ZnMnP2O7 [P-1]
functional: r2SCAN+U
shear modulus: 50.6 GPa
elastic modulus: 134 GPa
Poisson's ratio: 0.33
mass per unit volume: 4.01 g/cm^3
bulk modulus: 127 GPa
elastic anisotropy index Aᵁ: 0.97

Y3ZnIn2 [P4/mmm, no. 123]
functional: r²SCAN
free-carrier plasma frequency: 3.20 eV
RMS Fermi velocity: 4.40 ×10⁵ m/s
resistivity–mean free path product (ρλ): 25.5 ×10⁻¹⁶ Ω m²
smallest principal plasma frequency: 2.48 eV
max. plasma freq.: 3.51 eV
ρλ product along the best axis: 22.3 ×10⁻¹⁶ Ω m²

Fr2LiVS4 [Fddd, no. 70]
functional: r2SCAN+rVV10
3d orbital population per V atom (occupied states): 3.7
centre of gravity of the occupied V 3d states with respect to the top of the valence band: -2.09 eV
3p orbital population per S atom (occupied states): 4.8
centre of gravity of the occupied S 3p states with respect to the top of the valence band: -1.54 eV

CsPbAsCl6 [P312]
functional: r2SCAN+rVV10
magnitude of CQ(Cl): 22.9 MHz
highest nuclear quadrupole resonance frequency of chlorine: 12.2 MHz

BaCuOsO6 [C2]
functional: r²SCAN
conduction-band effective mass along b: 4.3 m_0
effective mass mn* for electrons 4° away from the a axis: 4.5 m_0
electron effective mass along a direction 4° from the reciprocal axis c*: 13 m_0

Sc6C2O [Pnnm, no. 58]
functional: r²SCAN
mean Bader charge on scandium atoms: 1.20 e
mean Bader charge on carbon atoms: -2.55 e
mean Bader charge on oxygen atoms: -1.57 e

Y6Si2PSe3 [C2/m, no. 12]
functional: r²SCAN
DOS-weighted average of E − EF over occupied Se 4p states: -4.40 eV

LiLu(CN2)2 [Pbcn, no. 60]
functional: r²SCAN
2p orbital population per N atom (occupied states): 4.0
centre of gravity of the occupied N 2p states with respect to the top of the valence band: -3.44 eV

C2H12Fe2N2O10P2 [P21/c, no. 14]
functional: r2SCAN+U+rVV10
mean Fe spin moment together with the spin it induces in its surroundings: 5 μ_B

Cr4ZnGeN2 [P-6m2, no. 187]
functional: r²SCAN
magnitude of CQ(Ge): 76.4 MHz
highest nuclear quadrupole resonance frequency of germanium: 12.7 MHz
electric field gradient (EFG) Vzz at nitrogen nuclei: -0.59 ×10²¹ V/m²
nitrogen electric field gradient (EFG) asymmetry parameter: 0.83
magnitude of CQ(N): 0.293 MHz
highest nuclear quadrupole resonance frequency of nitrogen: 0.281 MHz

Li2EuMg2Ge2 [R-3m, no. 166]
functional: r²SCAN
nearest-neighbour Li–Ge distance: 2.60 Å
nearest-neighbour Mg–Ge distance: 2.81 Å
nearest-neighbour Eu–Mg distance: 3.31 Å

Sr3La4Te8 [C2/m, no. 12]
functional: r2SCAN+rVV10
average volume per atom: 37 Å³/atom

Ba2Cu3F10 [C2/m, no. 12]
functional: r2SCAN+U
mean Ba Bader volume: 22.7 Å^3
mean Cu Bader volume: 8.7 Å^3
mean F Bader volume: 13.0 Å^3

C18H32Cl2N2O4 [P-1]
functional: r2SCAN+rVV10
E_form: -0.3 eV per atom

InVO4 [I41/amd, no. 141]
functional: r²SCAN
E_form: -2.2 eV per atom

Ca2Pd5InGe2 [P4/mbm, no. 127]
functional: r²SCAN
nearest-neighbour Pd–Ge distance: 2.53 Å
nearest-neighbour Pd–In distance: 2.84 Å
nearest-neighbour Ca–Ge distance: 2.88 Å

PdV4Se8 [F-43m, no. 216]
functional: r²SCAN
average volume per atom: 21 Å³/atom

KScCrBr6 [C2/c, no. 15]
functional: r2SCAN+U+rVV10
nearest-neighbour Cr–Br distance: 2.56 Å
nearest-neighbour Sc–Br distance: 2.58 Å
nearest-neighbour K–Br distance: 3.20 Å

NiP4O11 [P-1, no. 2]
functional: r2SCAN+U
electron band mass: 12.00 m_0

LaZn [Cmcm, no. 63]
functional: r²SCAN
CIE 1976 lightness: 85
CIELAB a* (+ red, − green): 0.00
b* (CIELAB color): 2
C*ab: 2

NbCoPt6 [C2/m]
functional: r²SCAN
Nb 4d partial density of states at the Fermi level per eV per Nb atom: 0.36
Co 3d partial density of states at the Fermi level per eV per Co atom: 0.37
Pt 5d partial density of states at the Fermi level per eV per Pt atom: 0.61

LaCu2Ge2 [I4/mmm, no. 139]
functional: r²SCAN
4s orbital population per Ge atom (occupied states): 1.4
DOS-weighted average of E − EF over occupied Ge 4s states: -8.92 eV
4p orbital population per Ge atom (occupied states): 3.1
DOS-weighted average of E − EF over occupied Ge 4p states: -3.11 eV

MnSb2F12 [P-1]
functional: r2SCAN+U+rVV10
magnitude of CQ(Sb): 74.5 MHz
highest nuclear quadrupole resonance frequency of antimony: 22.1 MHz

SrLaY2S4 [P2/m, no. 10]
functional: r²SCAN
R(450 nm): 9 %
R(550 nm): 41 %
R(633 nm): 58 %
R(650 nm): 62 %

NdCoAsO [P4/nmm]
functional: r²SCAN
magnitude of CQ(As): 2.83 MHz
highest nuclear quadrupole resonance frequency of arsenic: 1.41 MHz
electric field gradient (EFG) Vzz at oxygen nuclei: 1.32 ×10²¹ V/m²
oxygen electric field gradient (EFG) asymmetry parameter: 0.00
magnitude of CQ(O): 0.817 MHz
highest nuclear quadrupole resonance frequency of oxygen: 0.245 MHz

Sc2VPt9 [P4/mmm, no. 123]
functional: r²SCAN
mean V spin moment together with the spin it induces in its surroundings: 0.95 μ_B

SrLa5Zn4 [P4/mmm]
functional: r²SCAN
free-carrier plasma frequency: 2.64 eV
RMS Fermi velocity: 3.31 ×10⁵ m/s
resistivity–mean free path product (ρλ): 28.4 ×10⁻¹⁶ Ω m²
smallest principal plasma frequency: 0.70 eV
max. plasma freq.: 3.20 eV
ρλ product along the best axis: 19.6 ×10⁻¹⁶ Ω m²

Ba4RuRe2O12 [R-3m]
functional: r²SCAN
magnitude of CQ(Re): 104 MHz
highest nuclear quadrupole resonance frequency of rhenium: 31.3 MHz

CoRuGa2 [P4/mmm, no. 123]
functional: r²SCAN
ε1 at 633 nm: -1.2
Im(ε) at 633 nm: 20

LaMg4Pt2 [P42/mnm, no. 136]
functional: r²SCAN
absorption cross section per particle volume (C_abs/V) for a small sphere immersed in water, 400 to 700 nm: 23 μm²/μm³
absorption cross section per particle volume (C_abs/V) for a small sphere immersed in water, 700 to 1350 nm: 4.4 μm²/μm³

KPb2CuF8 [P-1, no. 2]
functional: r²SCAN
average volume per atom: 17 Å³/atom

Y2In3 [Fdd2, no. 43]
functional: r²SCAN
absorption cross section per particle volume (C_abs/V) for a small sphere immersed in water, 400 to 700 nm: 16 μm²/μm³
absorption cross section per particle volume (C_abs/V) for a small sphere immersed in water, 700 to 1350 nm: 5.1 μm²/μm³